First-principles data

wurtzite-structure GaN containing 12.5 at.% calcium and 12.5 at.% titanium relative to total cations (stress-free, one quasi-random Ga36Ca6Ti6N48 cell, single domain) was studied in LDA (remark: the same calculation in r2SCAN+rVV10 missed its lab check), where its piezoelectric strain coefficient d33 equals 6.8 pm/V, its piezoelectric strain coefficient d31 equals -2.8 pm/V, its piezoelectric strain coefficient d15 equals -4.0 pm/V and its d33,f piezo coefficient of a clamped thin film (c-axis direction) equals 4.47 pm/V.
Within r²SCAN, Gd-substituted polar orthorhombic ZrO2 with Gd on 18.8% of cation sites and 4.69% of the O sites vacant to compensate it (stress-free, one quasi-random Zr26Gd6O61 cell, single domain, axis 1 the long one and 3 along the polarization as counted from fluorite) (remark: not checked against measurements; the polar phase is strongly distorted; a more distorted form of the stress-free polar phase is lower; linear only in small strains; functionals disagree widely) is found to have a piezoelectric strain coefficient d33 of -0.5 pm/V and a d33,f piezo coefficient of a clamped thin film (c-axis direction) of -0.81 pm/V.
Within HSE06, polar orthorhombic (Pca21) Hf0.5Zr0.5O2 with In on 12.5% of the cation sites and Nb on 12.5% of the cation sites (stress-free, one quasi-random Hf12Zr12In4Nb4O64 cell, single domain, axis 1 the long one and 3 along the polarization as counted from fluorite) (remark: not checked against measurements) is found to have a piezoelectric strain coefficient d33 of -2.5 pm/V, a piezoelectric strain coefficient d31 of -13.3 pm/V, a piezoelectric strain coefficient d32 of -1.4 pm/V, a piezoelectric strain coefficient d15 of -8.2 pm/V, a piezoelectric strain coefficient d24 of 6.2 pm/V and a d33,f piezo coefficient of a clamped thin film (c-axis direction) of -5.01 pm/V.
Within r²SCAN, wurtzite AlN with 4.17% Sb on the cation sublattice (stress-free, one quasi-random Al46Sb2N48 cell, single domain) (remark: the same calculation in r2SCAN+rVV10 missed its lab check) is found to have a piezoelectric strain coefficient d33 of 3.7 pm/V, a piezoelectric strain coefficient d31 of -1.6 pm/V, a piezoelectric strain coefficient d15 of -1.6 pm/V and a d33,f piezo coefficient of a clamped thin film (c-axis direction) of 2.80 pm/V.
columnar-ordered Sc-substituted wurtzite GaN (Sc on 16.7% of cation sites, filled columns parallel to the c axis) (stress-free, Ga40Sc8N48 cell, single domain) was studied in r²SCAN (remark: the same calculation in r2SCAN+rVV10 missed its lab check), where its piezoelectric strain coefficient d33 equals 5.1 pm/V, its piezoelectric strain coefficient d31 equals -2.2 pm/V, its piezoelectric strain coefficient d15 equals -3.1 pm/V and its d33,f piezo coefficient of a clamped thin film (c-axis direction) equals 3.58 pm/V.
Within HSE06, polar orthorhombic (Pca21) Hf0.5Zr0.5O2 with Al on 6.25% of the cation sites and W on 3.12% of the cation sites (stress-free, one quasi-random Zr15Hf14Al2WO64 cell, single domain, axis 1 the long one and 3 along the polarization as counted from fluorite) (remark: not checked against measurements; uncertain, as one strain is very soft) is found to have a piezoelectric strain coefficient d33 of -3.5 pm/V, a piezoelectric strain coefficient d31 of -12.7 pm/V, a piezoelectric strain coefficient d32 of -0.7 pm/V, a piezoelectric strain coefficient d15 of -13.9 pm/V and a piezoelectric strain coefficient d24 of 7.5 pm/V.
Within HSE06, Pca2₁ HfO2 with 3.12% Al on cation sites and 1.56% F on anion sites (stress-free, one quasi-random Hf31AlO63F cell, single domain, axis 1 the long one and 3 along the polarization as counted from fluorite) (remark: not checked against measurements) is found to have a piezoelectric strain coefficient d33 of -1.6 pm/V, a piezoelectric strain coefficient d31 of -5.3 pm/V, a piezoelectric strain coefficient d32 of -1.4 pm/V, a piezoelectric strain coefficient d15 of -5.1 pm/V, a piezoelectric strain coefficient d24 of 5.1 pm/V and a d33,f piezo coefficient of a clamped thin film (c-axis direction) of -3.28 pm/V.
wurtzite ZnO with Hf on 2.08% of the cation sites and compensating vacancies on 2.08% of the cation sites (stress-free, one quasi-random Zn46HfO48 cell, single domain) was studied in r2SCAN+rVV10 (remark: this method missed its lab check), where its piezoelectric strain coefficient d33 equals 17.0 pm/V, its piezoelectric strain coefficient d31 equals -7.3 pm/V, its piezoelectric strain coefficient d15 equals -13.8 pm/V and its d33,f piezo coefficient of a clamped thin film (c-axis direction) equals 8.54 pm/V.
Within LDA, wurtzite-type Al0.67Sc0.33N containing O at 6.25% of anion sites and charge-balancing cation vacancies at 2.08% of cation sites (stress-free, one quasi-random Al31Sc16N45O3 cell, single domain) (remark: the same calculation in r2SCAN+rVV10 missed its lab check) is found to have a piezoelectric strain coefficient d33 of 29.0 pm/V, a piezoelectric strain coefficient d31 of -10.1 pm/V, a piezoelectric strain coefficient d15 of -2.7 pm/V and a d33,f piezo coefficient of a clamped thin film (c-axis direction) of 14.60 pm/V.
Pca2₁ HfO2 with 6.25% Ta on cation sites and 3.12% N on anion sites (stress-free, one quasi-random Hf30Ta2O62N2 cell, single domain, axis 1 the long one and 3 along the polarization as counted from fluorite) was studied in PBEsol (remark: not checked against measurements), where its piezoelectric strain coefficient d33 equals -1.6 pm/V, its piezoelectric strain coefficient d31 equals -3.2 pm/V, its piezoelectric strain coefficient d32 equals -2.0 pm/V, its piezoelectric strain coefficient d15 equals -3.2 pm/V, its piezoelectric strain coefficient d24 equals 8.1 pm/V and its d33,f piezo coefficient of a clamped thin film (c-axis direction) equals -3.22 pm/V.
polar orthorhombic (Pca21) HfO2 with Y on 12.5% of the cation sites and compensating vacancies on 3.12% of the O sites, with the dopants filling adjacent cation planes in turn, normal to the polar phase's a axis (stress-free, Hf28Y4O62 cell, single domain, axis 1 the long one and 3 along the polarization as counted from fluorite) was studied in LDA (remark: not checked against measurements), where its piezoelectric strain coefficient d33 equals -2.7 pm/V, its piezoelectric strain coefficient d31 equals 1.9 pm/V, its piezoelectric strain coefficient d32 equals -3.0 pm/V, its piezoelectric strain coefficient d15 equals 0.7 pm/V, its piezoelectric strain coefficient d24 equals 11.5 pm/V and its d33,f piezo coefficient of a clamped thin film (c-axis direction) equals -3.07 pm/V.
polar orthorhombic (Pca21) ZrO2 with Ce on 25% of the cation sites (stress-free, one quasi-random Zr24Ce8O64 cell, single domain, axis 1 the long one and 3 along the polarization as counted from fluorite) was studied in r²SCAN (remark: not checked against measurements; the polar phase is strongly distorted; functionals disagree widely), where its piezoelectric strain coefficient d33 equals -1.1 pm/V and its d33,f piezo coefficient of a clamped thin film (c-axis direction) equals -2.02 pm/V.
Within r²SCAN, polar orthorhombic (space group No. 29) ZrO2 co-substituted with Y (6.25% of cation sites) and Si (3.12% of cation sites) plus compensating O-site vacancies (1.56% of O sites) (stress-free, one quasi-random Zr29Y2SiO63 cell, single domain, axis 1 the long one and 3 along the polarization as counted from fluorite) (remark: not checked against measurements; functionals disagree widely) is found to have a piezoelectric strain coefficient d33 of -0.2 pm/V and a d33,f piezo coefficient of a clamped thin film (c-axis direction) of -1.32 pm/V.
Within HSE06, wurtzite ZnO with 4.17% uncompensated vacancies on the oxygen sublattice (stress-free, Zn48O46 cell, single domain) (remark: not checked against measurements; may be wrong, to judge by measurements) is found to have a piezoelectric strain coefficient d33 of 9.1 pm/V, a piezoelectric strain coefficient d31 of -4.2 pm/V, a piezoelectric strain coefficient d15 of -8.3 pm/V and a d33,f piezo coefficient of a clamped thin film (c-axis direction) of 5.26 pm/V.
polar orthorhombic (space group No. 29) Hf0.5Zr0.5O2 co-substituted with La (6.25% of cation sites) and Ga (6.25% of cation sites) plus compensating O-site vacancies (3.12% of O sites) (stress-free, one quasi-random Hf14Zr14La2Ga2O62 cell, single domain, axis 1 the long one and 3 along the polarization as counted from fluorite) was studied in r²SCAN (remark: not checked against measurements), where its piezoelectric strain coefficient d33 equals -1.9 pm/V, its piezoelectric strain coefficient d31 equals -2.8 pm/V, its piezoelectric strain coefficient d32 equals -2.7 pm/V, its piezoelectric strain coefficient d15 equals -3.4 pm/V, its piezoelectric strain coefficient d24 equals 5.4 pm/V and its d33,f piezo coefficient of a clamped thin film (c-axis direction) equals -3.59 pm/V.
polar orthorhombic (space group No. 29) HfO2 co-substituted with Y (6.25% of cation sites) and Gd (6.25% of cation sites) plus compensating O-site vacancies (3.12% of O sites) (stress-free, one quasi-random Hf28Y2Gd2O62 cell, single domain, axis 1 the long one and 3 along the polarization as counted from fluorite) was studied in PBEsol (remark: not checked against measurements), where its piezoelectric strain coefficient d33 equals -1.3 pm/V, its piezoelectric strain coefficient d31 equals 1.3 pm/V, its piezoelectric strain coefficient d32 equals -2.9 pm/V, its piezoelectric strain coefficient d15 equals 3.0 pm/V, its piezoelectric strain coefficient d24 equals 9.2 pm/V and its d33,f piezo coefficient of a clamped thin film (c-axis direction) equals -1.90 pm/V.
wurtzite GaN with Ca on 4.17% of the cation sites and Hf on 4.17% of the cation sites (stress-free, one quasi-random Ga44Ca2Hf2N48 cell, single domain) was studied in HSE06 (remark: the same calculation in r2SCAN+rVV10 missed its lab check), where its piezoelectric strain coefficient d33 equals 4.0 pm/V, its piezoelectric strain coefficient d31 equals -1.8 pm/V, its piezoelectric strain coefficient d15 equals -3.2 pm/V and its d33,f piezo coefficient of a clamped thin film (c-axis direction) equals 2.85 pm/V.
Within PBEsol, wurtzite ZnO with Na on 8.33% of the cation sites and Al on 8.33% of the cation sites (stress-free, one quasi-random Zn40Na4Al4O48 cell, single domain) (remark: the same calculation in r2SCAN+rVV10 missed its lab check) is found to have a piezoelectric strain coefficient d33 of 13.5 pm/V, a piezoelectric strain coefficient d31 of -6.3 pm/V, a piezoelectric strain coefficient d15 of -12.8 pm/V and a d33,f piezo coefficient of a clamped thin film (c-axis direction) of 6.83 pm/V.
wurtzite-structure Al0.75Sc0.25N containing 8.33 at.% magnesium and 8.33 at.% titanium relative to total cations (stress-free, one quasi-random Al28Sc12Ti4Mg4N48 cell, single domain) was studied in r²SCAN (remark: the same calculation in r2SCAN+rVV10 missed its lab check), where its piezoelectric strain coefficient d33 equals 22.0 pm/V, its piezoelectric strain coefficient d31 equals -7.8 pm/V, its piezoelectric strain coefficient d15 equals -2.1 pm/V and its d33,f piezo coefficient of a clamped thin film (c-axis direction) equals 12.11 pm/V.
wurtzite-structure GaN containing 8.33 at.% calcium and 8.33 at.% tin relative to total cations (stress-free, one quasi-random Ga40Ca4Sn4N48 cell, single domain) was studied in HSE06 (remark: the same calculation in r2SCAN+rVV10 missed its lab check), where its piezoelectric strain coefficient d33 equals 4.5 pm/V, its piezoelectric strain coefficient d31 equals -2.1 pm/V, its piezoelectric strain coefficient d15 equals -3.9 pm/V and its d33,f piezo coefficient of a clamped thin film (c-axis direction) equals 3.20 pm/V.
Within r²SCAN, wurtzite Al0.75Sc0.25N with 16.7% La on the cation sublattice (stress-free, one quasi-random Al28Sc12La8N48 cell, single domain) (remark: the same calculation in r2SCAN+rVV10 missed its lab check) is found to have a piezoelectric strain coefficient d33 of 16.5 pm/V, a piezoelectric strain coefficient d31 of -7.2 pm/V, a piezoelectric strain coefficient d15 of -8.0 pm/V and a d33,f piezo coefficient of a clamped thin film (c-axis direction) of 9.01 pm/V.
wurtzite AlN with P on 2.08% of the anion sites (stress-free, Al48PN47 cell, single domain) was studied in r2SCAN+rVV10 (remark: this method missed its lab check), where its piezoelectric strain coefficient d33 equals 5.2 pm/V, its piezoelectric strain coefficient d31 equals -2.1 pm/V, its piezoelectric strain coefficient d15 equals -2.6 pm/V and its d33,f piezo coefficient of a clamped thin film (c-axis direction) equals 4.01 pm/V.
polar orthorhombic (Pca21) ZrO2 with Sc on 3.12% of the cation sites and V on 3.12% of the cation sites (stress-free, one quasi-random Zr30ScVO64 cell, single domain, axis 1 the long one and 3 along the polarization as counted from fluorite) was studied in LDA (remark: not checked against measurements), where its piezoelectric strain coefficient d33 equals -3.1 pm/V, its piezoelectric strain coefficient d31 equals -2.6 pm/V, its piezoelectric strain coefficient d32 equals -3.3 pm/V, its piezoelectric strain coefficient d15 equals -2.7 pm/V, its piezoelectric strain coefficient d24 equals 9.4 pm/V and its d33,f piezo coefficient of a clamped thin film (c-axis direction) equals -5.06 pm/V.
Within r2SCAN+rVV10, wurtzite GaN with 4.17% Sc on the cation sublattice (stress-free, one quasi-random Ga46Sc2N48 cell, single domain) (remark: this method missed its lab check) is found to have a piezoelectric strain coefficient d33 of 3.2 pm/V, a piezoelectric strain coefficient d31 of -1.6 pm/V, a piezoelectric strain coefficient d15 of -3.3 pm/V and a d33,f piezo coefficient of a clamped thin film (c-axis direction) of 2.30 pm/V.